Computed values

formula & space group & system & observed & method & calculated band gap [eV] \\
\hline
orthorhombic ordered Ga0.5Al0.5Sb0.25As0.75 & #42 & - & - & DFT (PBEsol) & 0.57 \\
HfTiO4 & Pmmm & - & HfTiO4 (orthorhombic, Pbcn): optical gap 3.42 eV (film, as deposited, indirect allowed transition, XPS Hf:Ti 0.48:0.52, optical absorption) & HSE03 & 3.11 \\
tetragonal Li4SO & #123 & - & - & DFT (PBEsol) & 2.62 \\
monoclinic Sn2GeSeTe2 & #11 & - & - & DFT (PBE) & 0.21 \\
monoclinic CsGeBr2Cl & #8 & (010) face, 16.0 Å film & - & HSE06@PBE & 3.05 \\
orthorhombic Li4AlTaO6 (lithium aluminum tantalum oxide) & #38 & (010) face, 15.5 Å film & - & HSE06@PBE & 5.17 \\
indium phosphide & - & (110) face, 4.2 Å film & bulk InP (F-43m): band gap 1.42 eV & DFT (PBEsol) & 1.69 \\
orthorhombic CsCuO (cesium copper oxide) & #63 & - & - & DFT (PBEsol) & 1.10 \\